splitting of Mo(CH₂CHCH₂)(CO)* into co-products Mo(CH₂CHCH₂)* and CO* on the (110) face of molybdenum
functional: harmonic transition-state theory on RPBE//rev-vdW-DF2
log10 of the forward rate constant in s⁻¹ (200 °C): 3.3
log10 of the forward rate constant in s⁻¹ (300 °C): 5.1
log10 of the forward rate constant in s⁻¹ (400 °C): 6.3
log10 of the backward rate constant in s⁻¹ (300 °C, per site at unit coverages): 10.0

the reaction CH3C(O)NCH2* → CH3C(O)NCH* + H* on Ru(10-15)
functional: harmonic transition-state theory on optB88-vdW//rev-vdW-DF2
remark: the same calculation in rev-vdW-DF2 missed its lab check on barriers
log10 of the forward rate constant in s⁻¹ (200 °C): 7.6
log10 of the forward rate constant in s⁻¹ (300 °C): 8.5
log10 of the forward rate constant in s⁻¹ (400 °C): 9.1
log10 of the backward rate constant in s⁻¹ (300 °C, per site at unit coverages): 8.0
log10 of the reaction probability per collision from the gas (300 °C): 0.0

the reaction C2H6* → 2 CH3* on Rh(211)
functional: harmonic transition-state theory on optB88-vdW//rev-vdW-DF2
remark: the same calculation in rev-vdW-DF2 missed its lab check on barriers
log10 of the forward rate constant in s⁻¹ (200 °C): -2.6
log10 of the forward rate constant in s⁻¹ (300 °C): 0.0
log10 of the forward rate constant in s⁻¹ (400 °C): 1.9
log10 of the backward rate constant in s⁻¹ (300 °C, per site at unit coverages): -2.0
log10 of the reaction probability per collision from the gas (300 °C): -11.0